Simulation summary

trigonal PtSnZrS6 [#156]
functional: r2SCAN+rVV10
atomic volume: 21 Å³/atom